DFT results

ωB97X-D3(BJ) gives gaseous MoOCl(OMe) (name: chloro(methoxo)oxomolybdenum) a Hirshfeld spin population ρ$_{spin}$(Cl) of 0.11 and a sum of Hirshfeld atomic spin populations over the methoxo ligand of 0.10. r²SCAN gives the Ag_Cu + O_i defect complex in cubic Cu (Fm$\bar{3}$m) (2.26 Å pair in a 108-site cell, 4 host atoms common to both first shells, O–Cu coordination number 5) a relaxation volume change ΔV$_{rel}$ on pairing of 0.4 Å3, a maximum host-atom displacement of 0.35 Å, a partial charge on silver from Bader analysis of -0.03 e, a minimum Ag-Cu distance of 2.52 Å, an Ag off-site displacement of 0.20 Å and a partial charge on oxygen from Bader analysis of -1.12 e. ωB97X-D3(BJ) predicts that gaseous GaH(OH2)⁺ (doublet, cation of: aquahydridogallium) has a zero-point vibrational energy (ZPVE) of 0.810 eV, a lowest harmonic vibrational frequency of 291 cm^-1 and a largest harmonic wavenumber of 3848 cm^-1. rev-vdW-DF2 gives an adlayer of CN on Al-terminated θ-CuAl2(001) (1.46 nm² cell) (remark: not checked against measurements; the surface itself rearranges; may be far too high, as forms that rebuild the surface were set aside) a mean formation energy per adsorbate at 9.6 per nm², referenced to CH$_4$(g), NH$_3$(g) and H$_2$(g) of 2.46 eV. r2SCAN with HSE06 band edges gives interstitial Ti (Ti$_\text{i}$) in hexagonal La$_2$O$_3$ (Δμ$_i$ = 0 for all elements, relative to the elemental phases) (remark: a lower state may be missing; an unsure finite-size correction; not checked against measurements) a formation energy with the Fermi level at midgap of -0.42 eV and a ground-state defect charge for E$_F$ − E$_V$ = E$_g$/2 of 4 e. r2SCAN on r2SCAN+rVV10 geometries gives one H2O molecule in a-C:H with 36 at.% H (modeled as C$_{96}$H$_{54}$) (at the diffusion bottleneck of one model cell, within a ring of 26 carbon atoms, centred 1.39 Å from the nearest atom of the undistorted glass, with a closest contact of 1.83 Å between H and H) (remark: not checked against measurements; the glass is a bond-switching model; for the intact gas, which may also react with the glass) a permeation energy barrier ΔE$_{perm}$ (top of the easiest pathway through the glass, with the free gas as zero) of 1.75 eV and a migration barrier from the lowest-energy site to the highest saddle point on the most favorable path through the glass of 1.99 eV. r2SCAN+rVV10 gives the reaction Zn* + 2 F* + 2 H2(g) → Zn vacancy + ZnH2(g) + 2 HF(g) at a top Zn atom (originally bonded to 5 F) on ZnF$_2$(110) facet (in-plane supercell area: 1.65 nm2) (remark: this method missed its lab check on which materials etch) a net reaction energy per atom removed of 5.07 eV. HSE06 predicts that interstitial H in a non-crystalline In-Ga-Zn mixed oxide (In:Ga:Zn = 2:2:1 by moles of metal) (168-atom supercell, sample 3, E$_F$ at the CBM, referenced to ½H$_2$) (remark: a learned potential made the glass; the activation energy is too high, to judge by measurements) has a formation plus migration energy for long-range diffusion, from the lowest-energy site, charge state +1 of 0.29 eV. harmonic transition-state theory on RPBE//rev-vdW-DF2 gives the reaction TaH2(Cp)* → TaH2* + (Cp)* on N-terminated ε-TaN(10-11) (remark: a much lower path may exist; DFT didn't follow the whole path) a log10 of the forward rate constant in s⁻¹ at 200 °C of -7.1, a log10 of the forward rate constant in s⁻¹ at 300 °C of -3.6, a log10 of the forward rate constant in s⁻¹ at 400 °C of -1.1 and a log10 of the site-normalized backward rate constant in s⁻¹ at unit coverages, 300 °C of 11.6. ωB97M-V//ωB97X-D3(BJ) predicts that gaseous WF4(OH) (name: tetrafluoro(hydroxo)tungsten) has an E(cation, optimized) − E(cation, neutral geometry) of -0.71 eV. RPBE-D3(0) on r2SCAN+rVV10 geometries gives one H2 molecule on free-standing monolayer 1H-MoS2 with O in place of one S of the upper face (remark: r2SCAN+rVV10 missed its lab check on the few such cases measured) an adsorption energy (in its physisorption well on the upper side, negative if bound) of -0.096 eV. r²SCAN predicts that Cu on Si's site in TiSi (Pnma) has a relaxation volume V$_{rel}$ calculated with a supercell of 192 lattice sites of 1.1 Å3, a separation between the defect atom and its nearest Si neighbour of 2.30 Å and a Bader net charge of the copper atom forming the defect of -1.19 e.